Calculated properties

| Compound | System | Functional | Remark | Precursor-state adsorption energy before reaction (negative = bound) [eV] | Reaction energy after desorption of the gaseous product, relative to the separated reactants [eV] | Reaction energy from separated reactants to adsorbed products, before desorption [eV] | E_des (product) [eV] |
|---|---|---|---|---|---|---|---|
| α-cristobalite SiO2(101) slab bearing 4.9 NH2 groups per square nanometer of surface | reaction N-H* + HfCl4 → N-HfCl3* + HCl (first ligand exchange), 1.63 nm² simulation cell | ωB97M-V//r2SCAN+rVV10 | not checked against measurements; the surface is metastable, as it has a lower form | -1.85 | -0.44 | -0.71 | 0.28 |
| H-covered Si(110) | reaction Si3H8(g) + H* → Si2H5* + SiH4(g) (exchange with a surface group; the molecule's Si atom gives one of its own H atoms to the leaving group, and takes the surface's) at a surface Si atom, 1.25 nm² simulation cell | RPBE//r2SCAN+rVV10 | not checked against measurements | 0.21 | 0.22 | 0.30 | -0.08 |